Simulation summary

According to r2SCAN, Hf4Ru2In5 [P2/m, No. 10] has an absorption cross section per unit volume of a small sphere in water from 400 to 700 nm of 13 μm²/μm³ and an absorption cross section per unit volume of a small sphere in water from 700 to 1350 nm of 4.4 μm²/μm³. According to r2SCAN, Zr4GeC2Bi [P-6m2, No. 187] has an absorption cross section per unit volume of a small sphere in water from 400 to 700 nm of 16 μm²/μm³ and an absorption cross section per unit volume of a small sphere in water from 700 to 1350 nm of 6.2 μm²/μm³.